Calculated properties

- Sc/H co-substituted polar orthorhombic Hf0.5Zr0.5O2, Sc at 6.25% of the cation sublattice and H at 3.12% of the anion sublattice, 0 GPa, Hf15Zr15Sc2O62H2 quasirandom supercell, single configuration: r²SCAN+rVV10 CN_eff(O) 3.4, d_mean(O), bond length 2.135 Å, CN_eff(H) 3.0, d_mean(H), bond length 2.183 Å
- GaN(10-10) with one F on each top Ga and one H on each top N, after 2.0 N per nm² are each replaced by 3 F, surface unit cell of 0.99 nm²: r²SCAN+rVV10 (remark: a rebuilt layer, which a real surface needn't reach) ⟨q_Bader⟩ before modification, surface Ga sites taking up 1 added F 1.71 e, Q_Bader (mean, after modification) of surface Ga bonded to 1 added F 1.79 e, mean Ga–N back-bond length before modification, for back bonds that stay intact, surface Ga bonded to 1 of the added F 1.942 Å, mean d(Ga–N) of intact back bonds, post-modification, surface Ga with 1 added F 1.908 Å
- PdSi (Pnma), MnP-type structure, axes b < a < c, in tension along [010], other stresses relaxed: r2SCAN length of the most stretched Si–Si bond at 12.5% tensile strain 2.944 Å
- amorphous indium tin zinc oxide (In:Sn:Zn = 1:1:1 in atomic ratio) with interstitial hydrogen, site average: DD-PBE0 (remark: a learned potential made the glass; not checked against measurements; some of its traps are shallow in r2SCAN, and may ionise in a larger cell) E_rel of OH next to two trapped electrons (charge -1, hydride taken as zero) -0.54 eV
- gaseous MoMeF3, name: trifluoro(methyl)molybdenum: binary-encounter-Bethe (BEB) theory on G0W0 levels//ωB97X-D3(BJ) (remark: not checked against measurements) Maxwellian EII rate coefficient at kT_e = 2 eV 1.7e-16 m³/s, Maxwellian EII rate coefficient at kT_e = 3 eV 1.5e-15 m³/s, Maxwellian EII rate coefficient at kT_e = 5 eV 1.1e-14 m³/s, Maxwellian EII rate coefficient at kT_e = 10 eV 6.4e-14 m³/s
- amorphous oxide with a metal composition of In:Ga:Zn = 3:2:1, O atom (neighbours In at 2.02 Å (which has 4 O), In at 2.07 Å (5 O), In at 2.19 Å (5 O); 2.58 Å from the defect) at an O vacancy (charge +2; the missing O was bonded to 4 In; nearest metals In at 2.3 Å, In at 2.5 Å, In at 2.6 Å, In at 2.9 Å and In at 3.2 Å): r2SCAN (remark: such values missed their lab check; a learned potential made the glass) electric quadrupole coupling constant C_Q of the O-17 nucleus 6.13 MHz, η (EFG) 0.34
- 2H-tungsten diselenide, V_W defect, net spin moment: 2 μB for charge 0, 3 μB for charge -1, metastable defect configuration for charge 0: HISS (remark: the spin is unsure; such values missed their lab check) emission linewidth at 0 K for hole capture by the -1 charge state 0.05 eV
- cleavage of the Si–Si bond in the Si cluster model SiH2(SiH3)-SiH3 by aqueous F⁻, associative attack at 1 molar etchant, with 4 more water molecules included explicitly: ωB97M-V/SMD//B3LYP-D4 (remark: this method missed its lab check) G(product complex) − G(separated reactants) at 25 °C -31.3 kJ mol⁻¹
- reaction Ir(CH2CHCHCH2)Cp(g) + 2/11 (CH3)3CNH2(g) → Ir(s) + CpH(g) + 25/22 CH2CHCHCH2(g) + 2/11 HCN(g): optB88-vdW//rev-vdW-DF2 (remark: this method missed its lab check, putting depositions too far uphill) ΔE_rxn (electronic) 0.01 eV, Δ_rG at 200 °C, p_i = 1 bar for every gas -1.09 eV, Δ_rG at 300 °C, p_i = 1 bar for every gas -1.30 eV, Δ_rG at 400 °C, p_i = 1 bar for every gas -1.51 eV
- a-InGaO (In:Ga = 1:1), 108 O atoms, undefected host, quenched structure no. 7: r²SCAN with semicore states (remark: such values missed their lab check; a learned potential made the glass) ¹⁷O C_Q magnitude averaged over all sites 4.37 MHz, mean absolute value of C_Q (e²qQ/h) for ¹⁷O at the 79 sites bound to 3 metal centres 4.98 MHz, mean absolute value of C_Q (e²qQ/h) for ¹⁷O at the 29 sites bound to 4 metal centres 2.70 MHz
- Co(CO)3(NO)* on Co/Si-terminated CoSi(100) precovered with 2.6 N(CH3)2/nm², 1.17 nm² surface supercell: optB88-vdW//rev-vdW-DF2 (remark: the same calculation in rev-vdW-DF2 missed its lab check on clean surfaces; a pose with a barely broken bond is lower; an adsorbed state may be short-lived; it may split as it lands) adsorption energy (negative values indicate binding) -2.07 eV
- zinc blende ZnSe, N_Se–Al_Zn pair, charge 0, atom: N with 1 Al at 1.85 Å and 3 Zn at 2.02 Å, part of the defect: r²SCAN ΔSCF (remark: such values missed their lab check) N 1s binding energy minus that of nitrogen substituting for selenium in charge state -1 0.75 eV, initial-state component of the N 1s XPS chemical shift, referenced to nitrogen substituting for selenium in the -1 charge state 0.61 eV, final-state contribution to the N 1s core-level shift relative to N on the Se site in charge state -1 0.14 eV
- free-standing (-111) slab of monoclinic (P21/c) ZrO2 with 6 cation layers, bare film, 1 Zr replaced by Hf per 44 Å², dopants in the first cation layer: LDA on r²SCAN+rVV10 geometries (remark: not checked against measurements) solution energy (taking up monoclinic HfO2 and giving off monoclinic ZrO2) 0.078 eV per Hf, Δ(E_vac,near − E_vac,far) on doping (faces near to and far from the dopants) 0.05 eV
- amorphous In-Ga-Zn oxide (In:Ga:Zn = 10:1:1), In atom (bonded to 5 O; 3.59 Å from the defect) at an O vacancy (charge +2; the missing O was bonded to 2 In and 1 Zn; nearest metals Zn at 2.2 Å, In at 2.3 Å, In at 2.9 Å, Ga at 3.0 Å and In at 3.6 Å): HSE06 on r²SCAN geometries (remark: such values missed their lab check, which had only other elements; a learned potential made the glass) QCC C_Q for In-115 -164 MHz
- amorphous oxide with a metal composition of In:Ga:Zn = 2:3:1, O atom (neighbours Ga at 1.83 Å (which has 4 O), Zn at 1.89 Å (5 O), In at 2.16 Å (5 O); 2.97 Å from the defect) at an O vacancy (charge 0; the missing O was bonded to 2 In and 1 Ga; nearest metals Ga at 1.5 Å, In at 2.4 Å, In at 2.5 Å, Zn at 2.9 Å and Ga at 2.9 Å), spectral broadening 1 eV, measured ZnO peak used as the energy calibration standard: r²SCAN with half a core hole (remark: such values missed their lab check; a learned potential made the glass) O K-edge absorption onset at a cross section of 0.25 Mb 531.92 eV, O K-edge XAS intensity-weighted average energy (IWAE, 528–548 eV) 538.62 eV, oxygen K-edge absorption peak energy (1st of 3 peaks) 535.5 eV, position of the 2nd of 3 oxygen K-edge absorption peaks 537.6 eV, O K-edge absorption peak energy (3rd of 3 peaks) 540.0 eV
- monoclinic HfO2 (P21/c), S on O's site next to Ta on Hf's site, charge -1, spin 1, on the O site with 3 Hf at a mean 2.08 Å, about C1 symmetry, nucleus: Ta with 6 O at 2.14 to 2.24 Å and 1 S at 2.33 Å, part of the defect and with the most spin: HSE06 (remark: transition-metal guests' couplings missed their lab check; much of the isotropic part may be the PAW potential's error; the PAW potential made test molecules' isotropic parts too large; the orbital term is left out, and may be large; the isotropic part lacks core polarization; in a test radical the isotropic part was over 25% off the all-electron value) ¹⁸¹Ta principal hyperfine constant of smallest magnitude -336 MHz, principal ¹⁸¹Ta HFCC (second largest in magnitude) -397 MHz, ¹⁸¹Ta hyperfine tensor principal value of largest magnitude -399 MHz
- a W vacancy near the interface of amorphous HfO2 on monolayer WSe2, 3.2 Å into the monolayer WSe2 from interface 1, at a site bonded to 6 Se: HISS (remark: one site in one model; the carrier is trapped on other atoms nearby; the defect moves or rebonds away from this site; not converged with the cell's size; the same calculation in HSE06 missed its lab check) effective correlation energy U_eff at charge state +2 0.35 eV
- N dangling bond (backed by two Si) near the interface of nitrided SiO2 on Si0.75Ge0.25(110) strained to Si, 0.3 Å into the amorphous SiO2 from interface 2, total charge 0, reaction: N-H + H′2 → N-H′ + HH′: r2SCAN (remark: one path at one site in one model; only H's modes are counted; the same calculation in HSE06 missed its lab check) ZPE correction to E_a,fwd with ordinary hydrogen (protium) -0.070 eV, ΔE_ZPE‡ (forward, D) -0.049 eV, ZPE correction to the reverse activation energy (H) -0.072 eV, zero-point contribution to the barrier of the back reaction with deuterium -0.051 eV, zero-point energy correction to the reaction energy, with hydrogen 0.002 eV, ZPE(final state) − ZPE(initial state), D isotope 0.001 eV
- amorphous Al2O3/amorphous InGa3Zn2O8 heterostructure, In atom (bonded to 6 O at 2.06 to 2.41 Å; 2.3 Å from the defect's centre; 5.4 Å into the amorphous InGa3Zn2O8 from the other interface) at an O vacancy (charge 0; 6.5 Å into the amorphous InGa3Zn2O8 from the interface) in a stack: r²SCAN ΔSCF on HSE06 geometries (remark: atoms' shifts narrowly missed their lab check; one small model of the interface) XPS binding-energy shift of In 3d from the same atom's defect-free value 0.08 eV
- 4H-SiC (P63mc), B on C's site next to Sc on Si's site, 4H polytype, charge -1, spin 1/2, on the hexagonal site of C and the quasi-cubic site of Si, about Cs symmetry, nucleus: Si with 3 C at 1.88 to 1.89 Å and 1 B at 1.91 Å, 1.91 Å from the atom with the most spin: HSE06 (remark: the isotropic part lacks core polarization) isotropic ²⁹Si hyperfine parameter A_iso 30.0 MHz, ²⁹Si anisotropic HFCC A_aniso (A∥ = A_iso + 2A_aniso) -2.40 MHz
- adsorbate-free Mo (110) facet, Br atom (bonded to Ti, and to 3 Mo of the surface; one of 2 alike) of intact adsorbed TiBr4, adsorbed at a surface density of 0.89 × 10¹⁴ per cm²: RPBE ΔSCF on r²SCAN+rVV10 geometries (remark: its lab check passed, but had no case like this; partly dissociated, with a bond stretched by over 18%; at best metastable, as a reacted form is lower) binding energy of the Br 3d5/2 photoemission line (zero at the Fermi level, calibrated using one measured line) 69.95 eV
- amorphous oxide with a metal composition of In:Ga:Zn = 5:1:3, Ga atom (bonded to 4 O; 3.62 Å from the defect) at an O vacancy (charge 0; the missing O was bonded to 3 In and 1 Zn; nearest metals Zn at 1.7 Å, In at 2.0 Å, In at 2.2 Å, In at 2.8 Å and Zn at 3.0 Å): HSE06 on r²SCAN geometries (remark: such values missed their lab check; a learned potential made the glass; it may ionize in a larger cell) ⁷¹Ga quadrupolar coupling constant C_Q -21.9 MHz
- the reaction RhCl(PF3)2* → Rh(PF3)2* + Cl* on Rh(111) precovered with 10.2 O per nm², 1.57 nm² cell: rev-vdW-DF2 (remark: this method missed its lab check on clean surfaces' barriers; the barrier may be too high, as the path starts above the reactants' lowest state) activation energy (E_a) relative to the adsorbed reactant state 0.81 eV, E_a,app (from the gas-phase reactant) -1.50 eV, ΔΔE_TS (covered − clean, each vs. gas phase) 1.75 eV
- clean (100) surface of TiN, reaction W(NtBu)2(NMe2)2 → W(NtBu)2(NMe2)* + NMe2* (dissociative adsorption), surface cell area 1.16 nm²: r²SCAN+rVV10 (remark: crowded by its periodic images) ZPE shift of the forward reaction barrier, from the adsorbed state -0.07 eV, change in the transition-state energy on including ZPE, versus separated reactants -0.03 eV